Formula; Symmetry; Method; K0 [GPa]
ZnTeO3; #148; r2SCAN+rVV10; 41